Calculated properties

## β-gallium oxide, Be-Al pair (Be_Ga–Al_Ga), charge 0, at a 6-fold site of Ga and a 4-fold site of Ga, C1 symmetry, atom: the defect's Be, with 4 O as neighbours
r2SCAN results
single-atom (Einstein) wavenumber (stiffest axis, with all other atoms held): 692 cm-1
single-atom (Einstein) wavenumber (middle axis, with all other atoms held): 632 cm-1
single-atom (Einstein) wavenumber (softest axis, with all other atoms held): 360 cm-1

## MgO (space group Fm-3m), N on O's site next to N on O's site, charge +3, C2v symmetry, atom: one of the defect's two N, with 1 N and 6 Mg as neighbours
r2SCAN results
single-atom (Einstein) wavenumber (stiffest axis, with all other atoms held): 1327 cm-1
single-atom (Einstein) wavenumber (middle axis, with all other atoms held): 409 cm-1
single-atom (Einstein) wavenumber (softest axis, with all other atoms held): 325 cm-1

## β-silicon carbide, vacancy-B pair (V_C–B_C), 3C polytype, charge +1, Cs symmetry, atom: the defect's B, with 4 Si as neighbours
PBEsol at r2SCAN's lattice results
single-atom (Einstein) wavenumber (stiffest axis, with all other atoms held): 826 cm-1

## HfSiO4 (space group I41/amd), B on Si's site next to a vacancy of O, charge +1, Cs symmetry, atom: the defect's B, with 3 O as neighbours
r2SCAN results
single-atom (Einstein) wavenumber (stiffest axis, with all other atoms held): 1091 cm-1
single-atom (Einstein) wavenumber (middle axis, with all other atoms held): 980 cm-1
single-atom (Einstein) wavenumber (softest axis, with all other atoms held): 652 cm-1

## bixbyite indium oxide, Si-F pair (Si_In–F_O), charge +2, C1 symmetry, atom: the defect's Si, with 4 O as neighbours
r2SCAN results
single-atom (Einstein) wavenumber (stiffest axis, with all other atoms held): 595 cm-1
single-atom (Einstein) wavenumber (middle axis, with all other atoms held): 578 cm-1
single-atom (Einstein) wavenumber (softest axis, with all other atoms held): 506 cm-1

## A-type lanthanum oxide, H-Al pair (H_i–Al_La), charge +1, C1 but nearly Cs symmetry, atom: the defect's Al, with 4 O as neighbours
r2SCAN results
single-atom (Einstein) wavenumber (stiffest axis, with all other atoms held): 524 cm-1
single-atom (Einstein) wavenumber (middle axis, with all other atoms held): 498 cm-1
single-atom (Einstein) wavenumber (softest axis, with all other atoms held): 468 cm-1

## polar orthorhombic hafnium oxide (space group #29), H-C pair (H_i–C_O), charge +3, at a 3-fold site of O, C1 symmetry, atom: the defect's C, with 1 H, 2 O and 3 Hf as neighbours
r2SCAN results
single-atom (Einstein) wavenumber (stiffest axis, with all other atoms held): 1023 cm-1
single-atom (Einstein) wavenumber (middle axis, with all other atoms held): 832 cm-1
single-atom (Einstein) wavenumber (softest axis, with all other atoms held): 741 cm-1

## α-quartz GeO2 (space group P3121), interstitial H, charge +1, C1 symmetry, atom: the defect's H, with 1 O as neighbours
r2SCAN results
single-atom (Einstein) wavenumber (stiffest axis, with all other atoms held): 3165 cm-1
single-atom (Einstein) wavenumber (middle axis, with all other atoms held): 1198 cm-1
single-atom (Einstein) wavenumber (softest axis, with all other atoms held): 665 cm-1